DFT results

Within DFT-r2SCAN, O_i at the As-terminated core of the 30° Shockley partial in gallium arsenide (F$\bar{4}$3m, cubic) (Burgers vector 1/6⟨112⟩, line along ⟨110⟩, glide plane (111), core structure: glide set, with its core atoms paired along the line, one defect per 16.0 Å of line) is found to have a d$_{NN}$(O), bulk, q = 0 of 1.75 Å, a Löwdin atomic charge on O in the bulk (q = 0) of -0.73 e and a relaxation volume Ω$_{rel}$ in the bulk for charge state 0 of 13.2 Å³.